Simulation summary

gaseous ZrCl4(CO)⁺, doublet, cation of: carbonyltetrachlorozirconium
functional: ωB97X-D3(BJ)
largest Cl–Zr–Cl bond angle: 123 deg